Q: What does r²SCAN give for ordered PtS₀.₅Se₁.₅ [Pm, #6]?
A: The N(E) within ~0.2 eV of EF is 0.139 states/eV per atom.

Q: What does r²SCAN give for the (11-20) surface of HfTiTaN3 [P3m1] (6.1 Å film)?
A: The N(E) within ~0.2 eV of EF is 0.513 states/eV per atom.

Q: What does r²SCAN give for a (111) slab of awaruite (Ni₃Fe) (8.1 Å film)?
A: The N(E) within ~0.2 eV of EF is 0.577 states/eV per atom and the largest single-site spin moment (m_max) is 3.161 μ_B.

Q: What does WC give for the (100) surface of Cu3Al2 [C2/m] (10.6 Å film)?
A: The N(E) within ~0.2 eV of EF is 0.296 states/eV per atom.

Task: estimate the r²SCAN result for ordered InP₀.₅As₀.₅(112̄0) surface [R3̄m, #166] (5.9 Å film).
Answer: N(E) within ~0.2 eV of EF 0.700 states/eV per atom

Task: estimate the LDA result for a slab model of the (110) surface of CoNiAl₂ (about 10 Å thick, with In for the outermost Al).
Answer: N(E) within ~0.2 eV of EF 0.530 states/eV per atom

Q: What does PBEsol give for the (111) surface of Au [Fm-3m] (9.4 Å film)?
A: The N(E) within ~0.2 eV of EF is 0.306 states/eV per atom.

Task: estimate the PBE+D3(BJ) result for L12 Ag₃In(111) surface (4.9 Å film) (remark: doubtful).
Answer: N(E) within ~0.2 eV of EF 0.323 states/eV per atom

Task: estimate the AM05 result for α-tungsten diphosphide(100) surface (3.7 Å film) (remark: doubtful).
Answer: N(E) within ~0.2 eV of EF 0.391 states/eV per atom

Task: estimate the PBEsol result for the (010) surface of FeB-type TiSi [Pnma] (7.2 Å film).
Answer: N(E) within ~0.2 eV of EF 0.692 states/eV per atom

Q: What does PBEsol give for TaWMo₃ [Cm, #8]?
A: The N(E) within ~0.2 eV of EF is 0.469 states/eV per atom.

Q: What does PBE give for RhCo [R3̄m, #166]?
A: The N(E) within ~0.2 eV of EF is 1.261 states/eV per atom, the ⟨vF⟩ is 3.470 10⁵ m/s, the spin polarisation in the vicinity of the Fermi level is -12.70 % and the largest single-site spin moment (m_max) is 1.702 μ_B.

Task: estimate the PBE result for MoGeSi(110) surface [I4mm, #107] (11.6 Å film).
Answer: N(E) within ~0.2 eV of EF 0.556 states/eV per atom

Q: What does PBE give for NiAs-type titanium monosulfide(101̄0) surface (5.6 Å film)?
A: The N(E) within ~0.2 eV of EF is 0.622 states/eV per atom.

Task: estimate the PW91 result for MgAg₃(100) surface [I4/mmm, #139] (10.2 Å film).
Answer: N(E) within ~0.2 eV of EF 0.389 states/eV per atom

Task: estimate the PBEsol result for a slab model of the (112̄0) surface of tantalum carbide (about 11 Å thick).
Answer: N(E) within ~0.2 eV of EF 0.609 states/eV per atom